DFT results

DFT (r2SCAN) gives an O atom (neighbours Ga at 1.90 Å (which has 3 O), Ga at 1.94 Å (5 O), Ga at 1.97 Å (4 O); 1.97 Å from the defect) at an O vacancy (charge +1; the missing O was bonded to 2 Ga and 1 Zn; nearest metals Ga at 1.1 Å, Zn at 2.1 Å, Ga at 2.8 Å, Ga at 3.0 Å and Ga at 3.2 Å) in amorphous InGaZnO4 (a-InGaZnO4) (remark: not checked against measurements; a learned potential made the glass; this form is never the stable one in HSE06) an isotropic ¹⁷O hyperfine coupling of -56.5 MHz, a principal ¹⁷O hyperfine value (smallest in size) of -42.5 MHz, a principal ¹⁷O hyperfine value (middle in size) of -43.2 MHz and a principal ¹⁷O hyperfine value (largest in size) of -84.0 MHz.